Calculated properties

compound & system & theory & remark & calculated band gap [eV] \\
\hline
Sr-site-substituted SrTiO$_{3}$ in the perovskite structure (4 Ca per 8 f.u.) & one quasi-random cell, (001) film at +2% biaxial strain, space group Pm & HSE06 on r2SCAN+rVV10 geometries & not checked against measurements; for one orientation of the dopants & 3.8 \\
TiO$_{2}$ (rutile) & coherently strained (001) film, biaxial ε$_{∥}$ = +3%, I$\bar{4}$ symmetry & DD-PBE0 on r2SCAN+rVV10 geometries & not checked against measurements & 3.3 \\